When ZrAl2SrO6 (space group R32) is calculated with DFT (PBEsol) (remark: doubtful), the hole conductivity effective mass (directional harmonic mean) is 1.905 mₑ.